{"compound": "SbAsN2O2", "space_group": "No. 1", "method": "optB86b-vdW", "mixing energy relative to SbNO and AsNO in the Cc structure [meV per atom]": -9.812}